Calculated properties

Calculations on a substitutional Sb impurity at the Si site (site 3 of 3) in pentaniobium trisilicide (Nb5Si3) (space group Fmmm, No. 69) (1 of 12 replaced) with vdW-DF2 yield a mean density of states in a window of roughly ±0.4 eV centred on E_F of 0.517 states/eV per atom.
With HSE06, we obtain for a neutral F self-interstitial in Be3Sr3NaB3O9F4 (space group R3m, No. 160) (46-atom host supercell, chemical potentials taken from the elemental phases) a ΔE_f of -0.26 eV.
Calculations on a substitutional Ga impurity at the Co site (site 2 of 2) in Al5Co4Ti (space group P4/mmm, No. 123) (1 of 16 replaced) with PBEsol yield a mean density of states in a window of roughly ±0.4 eV centred on E_F of 0.596 states/eV per atom.
With vdW-DF-C09, we obtain for a neutral S monovacancy in a sheet of platinum disulfide (PtS2) (36 atoms/cell) (remark: doubtful) an ionisation energy of 5.93 eV.
With PBEsol, we obtain for NiCoZn2Mg4F16 (space group P-1, No. 2) a formation energy of -2.73 eV atom⁻¹.
Calculations on a (110)-oriented surface of thulium vanadate (TmVO4) (space group I41/amd, No. 141) (7.5 Å thick) with PBEsol yield an avg. NN distance r_NN of 1.795 Å, an extent of the slab's atomic coordinates along the surface normal of 6.934 Å and a smallest interatomic separation of 1.695 Å.
With r2SCAN+SOC, we obtain for a neutral Pd antisite on the Y site in Pd6Y2B (space group Fm-3m, No. 225) (36 atoms/cell) a mean density of states in a window of roughly ±0.4 eV centred on E_F of 0.387 states/eV per atom.
Calculations on Te3As4 (space group R-3m, No. 166) with LDA (remark: doubtful) yield a mean density of states in a window of roughly ±0.4 eV centred on E_F of 0.235 states/eV per atom.
With HSE06, we obtain for the (100) B2NP surface (space group P-4m2, No. 115) (10.1 Å thick) an ionisation energy of 5.38 eV.
Calculations on a neutral N monovacancy in rock-salt scandium nitride (supercell of 32 atoms, under nitrogen-rich conditions) with PET-MAD-S 1.6 (machine-learned potential) yield a ΔE_f of 4.47 eV.
Calculations on the (110) RuTa3 surface (space group Fm-3m, No. 225) (4.5 Å thick) with r2SCAN+SOC (remark: doubtful: it includes the strain energy of another functional's geometry) yield a specific surface energy of 2.61 J/m^2.
Calculations on Ti2Rh4Ni2B (space group I4/mmm) with r2SCAN+rVV10 yield a formation energy of -0.66 eV atom⁻¹.
With PBEsol, we obtain for strontium orthosilicate (Sr2SiO4) (space group Fddd, No. 70) (remark: doubtful) a hole eff. mass (directional harmonic avg.) of 2.161 m0.
With PBEsol, we obtain for a (10-10) film of Hf3RhCo2Al3 (about 12 Å thick (on the ordered crystal's own axes), with Ti for the outermost Hf) an avg. NN distance r_NN of 2.479 Å, a height difference Δz between the highest and lowest atoms of 10.15 Å and a first-neighbor distance from a substitutional site to the film's host atoms of 2.313 Å.
With r2SCAN+SOC, we obtain for a substitutional Ta impurity at the Sn site in SnIr (space group P-3m1, No. 164) (1 of 18 replaced) a substitutional energy of -0.18 eV.
Calculations on a neutral Ge antisite on the Si site in CuBa2GeSi2 (space group Fmmm, No. 69) (24-atom host supercell, chemical potentials taken from the elemental phases) with PET-OMAD-S (machine-learned potential) yield a ΔE_f of -0.18 eV.